Computed values

[RPBE//r2SCAN+rVV10] otherwise H-saturated Si(110), reaction BH3(g) → BH2* + H* (dissociative adsorption) at two bonded surface atoms (bare Ge and bare Ge), periodic surface cell, 1.25 nm² (remark: not checked against measurements): ΔE_ads before reaction (negative if bound) = -0.69 eV, energy of the product relative to the separated reactants = -0.87 eV